| Compound | Symmetry | System | Method | Remark | E_vac − E_VBM [eV] |
|---|---|---|---|---|---|
| arsenic triselenide (100) surface | Pnma | Se termination above AsSe, from the bulk band edges | r2SCAN+rVV10 | - | 5.3 |
| BiAl(BO3)2 | C2 | (10-1) surface, ending in O over O and O, from the bulk band edges | HSE | - | 9.2 |
| cadmium zinc selenide CdZn2Se3 | Cc | (101) surface plane, Se termination above CdZn2Se, from the bulk band edges | r2SCAN+rVV10 | - | 5.9 |
| BaCu2S2 | I4/mmm | (103) surface, ending in Cu over S, from the bulk band edges | r²SCAN | - | 3.9 |
| magnesium gallium molybdenum oxide MgGaMoO4 | Imma | (110) surface plane, half a plane of Ga termination above MgMoO4, from the bulk band edges | r2SCAN+U | - | 5.4 |
| perovskite Mn2CrSbO6 (101) surface | - | O termination above O and O, from the bulk band edges | r2SCAN+U | - | 6.0 |
| Zn2SnSiP4 | I-4 | (101) surface, ending in Zn over P, from the bulk band edges | r²SCAN | - | 5.2 |
| C12H8Cl2FeN4 (010) surface | P2_1/c | N termination above H, CH, N and C, from the bulk band edges | r2SCAN+rVV10 | - | 5.1 |
| yttrium bismuth scandium oxide YBi2ScO6 | R3 | (11-20) surface plane, O termination above O, O and YBi2Sc, from the bulk band edges | r²SCAN | - | 6.3 |
| MgGa2F6 | C2/c | (11-1) surface, ending in F (out of MgF) over Mg (out of MgF) and 3 F, from the bulk band edges | HSE | - | 8.7 |
| strontium niobium molybdenum oxide Sr2NbMoO6 | C2/m | (11-1) surface plane, O termination above NbMoO2, from the bulk band edges | HSE | - | 3.9 |
| Lu3AlO6 | R-3 | (21-34) surface, ending in LuO over LuO2, from the bulk band edges | r²SCAN | - | 5.5 |
| gallium telluride Ga7Te10 | R32 | (01-12) surface plane, 2 Te termination above 2 Ga, from the bulk band edges | HSE | - | 5.5 |
| thallium vanadium selenide Tl3VSe4 | I-43m | (110) surface plane, half a plane of Tl termination above Se, from the bulk band edges | r2SCAN+rVV10 | - | 5.4 |
| Ge3TeSe2 (11-20) surface | P3m1 | Ge3TeSe2 termination above Ge3TeSe2, from the bulk band edges | r2SCAN+rVV10 | - | 4.7 |
| K3SmAs2S8 (110) surface | C2/c | half a plane of K termination above As, from the bulk band edges | r2SCAN+rVV10 | 4f levels left out | 5.8 |